First-principles data

When wurtzite-type AlN with calcium substituted on 16.7% and zirconium on 16.7% of the cation sites ((0001) film at +3% biaxial strain, one quasi-random Al32Ca8Zr8N48 cell, single domain) is calculated with r2SCAN+rVV10, the clamped-ion piezoelectric constant e33 is -0.36 C/m², the internal-strain part of the piezoelectric constant e33 is 2.91 C/m² and the clamped-ion elastic constant C33 is 336 GPa.